{"compound": "gas-phase reaction V(OEt)4 → V(OH)(OEt)3 + C2H4", "method": "transition-state theory on ωB97M(2)//PBE0-D3(BJ)", "remark": "not checked against measurements", "log10 of the high-pressure rate constant in s⁻¹ (200 °C)": -15.0, "log10 of the high-pressure rate constant in s⁻¹ (300 °C)": -10.0, "log10 of the high-pressure rate constant in s⁻¹ (400 °C)": -6.4}
{"compound": "polar orthorhombic (Pca21) HfO2 with Al on 6.25% of the cation sites and compensating vacancies on 1.56% of the O sites", "system": "(001) film at +1% biaxial strain, one quasi-random Hf30Al2O63 cell, single domain, axis 1 the long one and 3 along the polarization as counted from fluorite", "method": "LDA", "remark": "not checked against measurements", "piezoelectric constant e33 [C/m²]": -1.80, "piezoelectric constant e31 [C/m²]": -2.08, "piezoelectric constant e32 [C/m²]": -1.64, "piezoelectric constant e15 [C/m²]": -0.47, "piezoelectric constant e24 [C/m²]": 0.82}
{"compound": "adsorbed NH3 + adsorbed Cl → adsorbed NH2 + adsorbed HCl on Ru/Si-terminated CsCl-type RuSi(110)", "method": "harmonic transition-state theory on r2SCAN+rVV10//rev-vdW-DF2", "remark": "the same calculation in rev-vdW-DF2 missed its lab check on barriers", "log10 of the forward rate constant in s⁻¹ (200 °C, per site at unit coverages)": -1.2, "log10 of the forward rate constant in s⁻¹ (300 °C, per site at unit coverages)": 1.0, "log10 of the forward rate constant in s⁻¹ (400 °C, per site at unit coverages)": 2.6, "log10 of the backward rate constant in s⁻¹ (300 °C, per site at unit coverages)": 11.3}
{"compound": "(10-12) facet of NbSi2, Si-terminated, with adsorbed Si atoms", "system": "1.53 nm² cell", "method": "RPBE//rev-vdW-DF2", "remark": "not checked against measurements; at best metastable in rev-vdW-DF2", "mean formation energy per adsorbate (15.6 per nm², against SiH4(g) and H2(g)) [eV]": 0.10}